First-principles data

ωB97M-V//ωB97X-D3(BJ) run on gaseous AlMe2(PH3), name: dimethyl(phosphine)aluminium finished: Al-centred 3p character of the orbital holding the additional electron in the fragmented anion = 34 %, Al-centred 3s character of the orbital holding the additional electron in the fragmented anion = 33 %, C-centred 2p character of the orbital holding the additional electron in the fragmented anion = 10 %, H-centred 1s character of the orbital holding the additional electron in the fragmented anion = 6 %, C-centred 2s character of the orbital holding the additional electron in the fragmented anion = 4 %, proportion of the fragmented anion's extra-electron orbital not accounted for by shells occupied in the isolated atoms = 10 %